Pca2₁ ZrO2 with 6.25% Al on cation sites, compensated by vacancies on 1.56% of O sites ((001) growth plane, +2% biaxial strain, disorder represented by a single quasi-random Zr30Al2O63 supercell) was studied in r²SCAN+rVV10 (remark: not checked against measurements; the polar phase is strongly distorted), where its direction-averaged clamped-strain static permittivity equals 29.9, its out-of-plane static relative permittivity of the film, strain-clamped equals 35.0, its one third of the trace of the optical dielectric tensor equals 4.92, its static dielectric tensor component ε_11 at fixed strain, with 1 along the long axis a equals 21.6, its strain-clamped static dielectric constant ε_bb equals 33.1 and its static dielectric constant along the polar c axis at fixed strain equals 35.0. Within B2GP-PLYP-D3(BJ)//ωB97X-D3(BJ), the gas-phase dissociation Ru(NMe2)3 → Ru(NMe2)2 + NMe2 (remark: not checked against measurements) is found to have a D_0 of 3.18 eV. CCCCC on Si-terminated TaSi2(10-12) was studied in optB88-vdW//rev-vdW-DF2 (remark: the same calculation in rev-vdW-DF2 missed its lab check), where its reaction energy of formation from gaseous CH4 and gaseous H2 equals 7.85 eV. A Ga atom (with a share of the trapped electrons; neighbours O at 1.86, 1.87 and 1.95 Å; nearest metal Zn at 2.64 Å; 1.52 Å from the defect) at an O vacancy (charge 0; the missing O was bonded to 1 In, 2 Ga and 1 Zn; nearest metals Ga at 1.5 Å, Zn at 1.7 Å, Ga at 2.4 Å, In at 2.5 Å and In at 3.5 Å) in non-crystalline InGaZnO4 formed by cooling at 270 kelvin per picosecond was studied in LAK on r²SCAN geometries (remark: such values missed their lab check; a learned potential made the glass), where its ⁷¹Ga quadrupolar coupling constant C_Q equals 17.8 MHz and its asymmetry η_Q of the quadrupole coupling tensor equals 0.17. O2 adsorbed on Ru(10-15) precovered with 8.9 O per nm² (1.35 nm² cell) was studied in RPBE//rev-vdW-DF2 (remark: the same calculation in rev-vdW-DF2 missed its lab check on clean surfaces; the layer rearranges into a higher form than its reference, and a lower one may exist; an adsorbed state may be short-lived; it may split as it lands; the search may have missed a lower arrangement of the layer), where its adsorption energy difference from the bare surface (positive if weaker) equals 1.53 eV. Within RPBE//r²SCAN+rVV10, the reaction HfCp2Me2 → Hf(C5H5)2Me* + Me* (HfCp2Me2 = bis(cyclopentadienyl)dimethylhafnium) on TiN (100), bare (1.16 nm² surface unit cell) (remark: r2SCAN+rVV10 missed its lab check on barriers) is found to have an activation barrier from the adsorbed state of 1.38 eV and an energy of the transition state with respect to the separated reactants of 1.83 eV. the surface reaction between RhCl(CO)2* and AlH3* giving AlH3Cl* and Rh(CO)2* on rhodium (111) was studied in r²SCAN+rVV10//rev-vdW-DF2 (remark: the same calculation in rev-vdW-DF2 missed its lab check; the slab's lower magnetic state isn't used), where its energy barrier measured from the isolated adsorbed reactants equals 0.54 eV. Within r²SCAN on r²SCAN+rVV10 geometries, one H2 molecule in hydrogenated amorphous silicon carbonitride (SiCN:H) with 21% H (modelled as Si46N32C26H28) (remark: not checked against measurements; the glass is a bond-switching model; for the intact gas, which may also react with the glass) is found to have a median percolation barrier for permeation through 5 glass cells, each measured from the free gas of 0.95 eV and a migration barrier from the lowest-energy site to the highest saddle point on the most favorable path through the glass, median across 5 simulation cells of 0.97 eV. Within r²SCAN ΔSCF on r²SCAN+rVV10 geometries, an S atom (in Cl2HHfS; bonded to H and Hf; accepting an H bond from O) of the adsorbed product of the step O-HfCl3* + H2S → O-HfCl2(SH)* + HCl (earlier: HfCl4 binds at O-H and loses Cl as HCl) on α-cristobalite SiO2(101) with 4.9 single silanols per nm² (coverage 0.61 per nm²) (remark: its lab check passed, but had no case like this; the product may have lower forms) is found to have a S 2p3/2 core-level binding energy (CLBE, from the surface's pre-adsorption vacuum level, aligned to one measured peak) of 167.97 eV. An ordered monolayer of the thiol C12H23F3S (R-SH → RS* + H*, R = 12,12,12-trifluorododecyl, H* on a surface anion) on bare (001) surface of the monoclinic polymorph of WO3 (1.84 molecules/nm², 1 per cell) was studied in optB88-vdW on rev-vdW-DF2 geometries (remark: this kind of calculation missed its lab check; such changes were mostly too negative; protons moved, so the layer isn't quite the equation's product), where its coating-induced vacuum level shift without band bending equals -1.07 eV. an additional B atom in a-MoN (in one cell, at the most stable site, with nearby atoms N 1.46, N 1.50, Mo 2.30, Mo 2.41, Mo 2.48, Mo 2.51, Mo 2.56, Mo 2.61 Å away, without zero-point energy) was studied in PBEsol on rescaled r²SCAN geometries (remark: not checked against measurements; a learned potential made the glass), where its solution energy at the most stable site (per atom, from α-rhombohedral B) equals -1.36 eV. A Br atom (bonded to 3 Cu of the surface; one of 2 alike) of reacted Br2 (split into 2 × Br (on Cu)) on bare (111)-oriented copper surface (θ = 1.14 nm⁻²) was studied in r²SCAN ΔSCF on r²SCAN+rVV10 geometries (remark: not checked against measurements; other products may be lower), where its ΔE_B(Br 3d5/2) vs. Br bonded to Br in Br2(g), Φ of the adsorbate-free surface added equals -3.91 eV, its initial-state part of the Br 3d5/2 XPS chemical shift relative to bromine bonded to one neighboring bromine in Br2 vapor (work function of the surface before adsorption added) equals -0.64 eV and its final-state term of the Br 3d5/2 CLS (ref. Br bound to Br in gas-phase Br2, adsorbate-free surface WF added) equals -3.27 eV. Within r²SCAN+rVV10, a free-standing (101) slab of polar orthorhombic (Pca21) HfO2 with 12 cation layers (spontaneous polarization along c, (1×2) supercell, 1 O²⁻/73 Å² shifted from the − face to the + face) (remark: not checked against measurements) is found to have a cation interlayer distance d_1,2, counted from the positive polar face of 1.443 Å, a cation interlayer distance d_2,3, counted from the positive polar face of 1.984 Å, a cation interlayer distance d_3,4, counted from the positive polar face of 1.791 Å, a cation interlayer distance d_4,5, counted from the positive polar face of 1.809 Å, a cation interlayer distance d_5,6, counted from the positive polar face of 1.809 Å and a cation interlayer distance d_6,7, counted from the positive polar face of 1.814 Å. Within rev-vdW-DF2 on r²SCAN+rVV10 geometries, single K atom on free-standing monolayer 1H-MoSe2 with one Se of the top layer substituted by O (remark: the same calculation in r2SCAN+rVV10 missed its lab check) is found to have an E_sheet + E_free atom − E_sheet+atom at the most stable site of 1.87 eV, an E_TS (through-sheet penetration, free atom = 0) of 5.60 eV, an energy of the lowest-energy site referenced to the adatom on the pristine sheet of -0.60 eV and an energy of the penetration transition state referenced to the adatom on the pristine sheet of 6.87 eV. An N atom (bonded to 3 Si at 1.73 to 1.88 Å; 1.9 Å from the defect's centre; 0.9 Å into the 4H-SiC from the interface) at a Si dangling bond (backed by two C and one N) (charge -1; 0.4 Å into the 4H-SiC from the interface) in a stack of (11-20) 4H-SiC with a nitrided SiO2 dielectric was studied in r²SCAN ΔSCF on HSE06 geometries (remark: atoms' shifts narrowly missed their lab check; one small model of the interface), where its N 1s BE (vs. 4H-SiC VBM, calibrated to one measured line) equals 395.23 eV. An In atom (bonded to 5 O and 1 H; to 5 O without the defect; 1.96 Å from the defect) at interstitial H (charge -1; as H on metal; nearest metals Zn at 1.7 Å, In at 2.0 Å, Ga at 2.7 Å, In at 3.2 Å and In at 3.3 Å) in amorphous mixed oxide of indium, gallium and zinc in the atomic proportions 2:1:1 was studied in LAK on r²SCAN geometries (remark: such values missed their lab check, which had only other elements; a learned potential made the glass; usually not the lowest form at this charge), where its ¹¹⁵In quadrupole coupling C_Q (eQV_zz/h) equals -90 MHz. Within HISS, substitutional Pt adjacent to substitutional Ga in diamond cubic Si in Fd-3m (spin-polarized, total moment 1 μB at charge state 0 and 0 μB at charge state -1) (remark: the spin is unsure; such values missed their lab check) is found to have a structural relaxation energy of the q = 0 state from the atomic positions of the q = -1 state of 0.20 eV, a Huang–Rhys factor S for relaxation in charge state 0 from the geometry of charge state -1 of 15, an effective phonon energy at charge 0, 0/-1 configuration coordinate of 14 meV, a structural relaxation energy of the q = -1 state from the atomic positions of the q = 0 state of 0.20 eV, a Huang–Rhys factor S for relaxation in charge state -1 from the geometry of charge state 0 of 15 and an effective phonon energy at charge -1, 0/-1 configuration coordinate of 14 meV. ZrNiSb in Pnma (r2SCAN structure, axes b < a < c) was studied in PBEsol, where its G/A (ballistic) across (111) equals 0.339 ×10¹⁵ S/m². Within transition-state theory on r²SCAN+rVV10 (no better than guessing on published processes), the initial uptake of (2,4-dimethylpentadienyl)(ethylcyclopentadienyl)ruthenium after the inhibitor bis(dimethylamino)dimethylsilane (100 Pa; a layer with a one-molecule gap in each cell wherever it stays, which leaves SiOCH with none) on bare Ru(0001) versus methylated amorphous SiO2 (a model of SiOCH), with 2.8 Si-CH3 and 1.4 OH per nm² (precursor at 10 Pa) (remark: this method missed its lab check on sticking probabilities; first steps on ideal surfaces, not a film's selectivity; one patch of a glass that a learned potential made; the limits are for a further step that takes 1 s or no time; the slab may have a lower form; this approach missed its lab check on selectivity; uptake on Ru(0001) may be too high; uptake on SiOCH may be too low) is found to have a lower estimate of log10 of the relative uptake rate, Ru(0001) vs. SiOCH, at T = 150 °C of 11.2 and an upper limit of log10 of the uptake rate on Ru(0001) over that on SiOCH at 150 °C of 12.7. gaseous InHEt2 (name: diethylhydridoindium) was studied in ωB97X-D3(BJ), where its zero-point vibrational energy (ZPVE) equals 3.675 eV. Within CCSD(T)//PBE0-D3(BJ), the gas-phase reaction NbF5(NCMe) → NbF5 + MeCN (NCMe: acetonitrile) (remark: not checked against measurements) is found to have a BDE_298 of 84.9 kJ/mol. The etch step (*N)2Si(OH)2 + HCOOH(g) → (*N)Si(OCHO)(OH)2 + *NH (HCOOH breaking the Si-N back bond; once the site has reacted with 1 H2O; the site also has a dative bond to *NH2) on β-Si3N4(0001) terminated with 6.0 NH2/nm² and 6.0 NH/nm² (surface unit cell of 1.50 nm²) was studied in RPBE//r²SCAN+rVV10 (remark: r2SCAN+rVV10 missed its lab check on barriers), where its activation energy from the adsorbed state equals 3.34 eV, its E_TS − E_separated reactants equals 3.07 eV and its reverse barrier equals 3.50 eV. Within r²SCAN+rVV10, dicarbonyl(cyclopentadienyl)(ethyl)ruthenium adsorbed on bare W(110) (1.13 nm² cell) is found to have a molecular adsorption energy (negative if bound) of -4.51 eV. Within ωB97M-V/C-PCM//B3LYP-D4, the aqueous cleavage of the Si-N bond of Si(NH2)3-NH2 (a cluster model of silicon nitride) by water (helped by NH4⁺) (extra explicit waters: 3, etchant: 1 M, mechanism: associative) (remark: this method missed its lab check) is found to have a Gibbs energy change ΔG for forming the prereaction complex from the separated reactants at 25 °C of 12.0 kJ/mol, a ΔG‡(TS1) vs. separated reactants (Si–O formation + H transfer, 25 °C) of 50.5 kJ/mol, a G_rel of the intermediate (adduct, 25 °C, separated reactants as reference) of -1.9 kJ/mol, a Gibbs energy of the Si–N cleavage transition state (TS2) at 25 °C measured from the reactants at infinite separation of -0.7 kJ/mol and a Gibbs energy ΔG of the post-reactive complex relative to the reactants at infinite separation (25 °C) of -80.5 kJ/mol. An O atom (neighbours Ga at 1.84 Å (which has 4 O), Zn at 1.88 Å (4 O), Ga at 1.91 Å (5 O); 3.22 Å from the defect) at interstitial H (charge -1; as H on metal; nearest metals Zn at 1.9 Å, In at 1.9 Å, Ga at 2.6 Å, In at 2.8 Å and Zn at 2.8 Å) in amorphous mixed oxide of indium, gallium and zinc in the atomic proportions 1:3:2 was studied in LAK ΔSCF on r²SCAN geometries (remark: not checked against measurements; a learned potential made the glass; usually not the lowest form at this charge; includes a lasting rearrangement of the glass; without the cell's charged background, about 0.2 eV higher per unit of positive charge), where its O 1s core-level shift (CLS) from the mean O binding energy in the pristine film equals 0.26 eV. GaMe3 adsorbed on Ir(111), with a quarter layer of O in fcc hollows (2×2) (associative (non-dissociative) adsorption at 0.98 nm⁻²) was studied in r²SCAN+rVV10 (remark: at best metastable, as a reacted form is lower in r2SCAN+rVV10), where its shortest H(adsorbate)-Ir(surface) bond length equals 2.15 Å, its largest change in Ga-C bond length on adsorption equals 0.037 Å and its largest change in C-H bond length on adsorption equals 0.028 Å. An O atom (neighbours Ga at 1.90 Å (which has 4 O), Zn at 1.97 Å (4 O), Zn at 2.00 Å (4 O), Zn at 2.13 Å (5 O)) in amorphous In-Ga-Zn oxide (In:Ga:Zn = 2:1:2) (defect-free, quenched sample 3) was studied in r²SCAN (remark: not checked against measurements; a learned potential made the glass), where its O 1s BE shift (initial state only) vs. mean O BE of the defect-free film equals 0.52 eV. the reaction MoCl(g) + e⁻ → Mo⁺(g) + Cl⁻(g) + e⁻ was studied in ωB97M-V//ωB97X-D3(BJ) (remark: not checked against measurements), where its thermochemical onset at 0 K equals 7.18 eV. An interstitial O atom in 4H-SiC (4H, q = -2) was studied in PBEsol, where its O–C distance (4th to 6th nearest C atoms) equals 2.32 Å and its radial spring constant between oxygen and the 4th to 6th closest carbon atoms equals 7.7 eV/Å². An In atom (neighbours O at 2.10, 2.12, 2.13 and 2.14 Å; nearest metal Zn at 3.22 Å; 2.0 Å from the defect) with the most spin in its sphere at an O vacancy (charge +1; the missing O was bonded to 2 In and 2 Zn; nearest metals Zn at 1.9 Å, In at 2.0 Å, In at 2.1 Å, Zn at 2.3 Å and Zn at 3.1 Å) in a-InZnO (In:Zn = 1:1) was studied in HSE06 on r²SCAN geometries (remark: not checked against measurements; a learned potential made the glass; it may ionize in a larger cell; this method's Ga and In couplings were 30 to 70% too small in two measured radicals; the isotropic part lacks core polarization; this form is never the stable one in HSE06), where its A_iso(¹¹⁵In) equals 1242 MHz, its smallest-magnitude principal value of the ¹¹⁵In hyperfine tensor equals 1200 MHz, its A_mid(¹¹⁵In) (hyperfine principal value of intermediate magnitude) equals 1201 MHz and its A_max(¹¹⁵In) (hyperfine principal value of largest magnitude) equals 1325 MHz. a 180° domain wall of (010) orientation in Hf0.625Zr0.375O2 in its polar orthorhombic Pca2_1 structure (same tetragonal pattern on both sides, polar layers in registry, one random alloy configuration, 216-site supercell) was studied in r²SCAN on r²SCAN+rVV10 geometries (remark: not checked against measurements), where its σ_DW equals 354 mJ/m² and its mean barrier for the wall to move one step, held flat (with oxygen staying in its cation tetrahedron) equals 52 mJ/m². gaseous RhO(acac)(CO) (acac: acetylacetonate) was studied in PW6B95-D3(BJ)//ωB97X-D3(BJ) (remark: the singlet is spin-contaminated, so the true gap may be twice this), where its ΔE(triplet → singlet) equals 31.2 kJ/mol.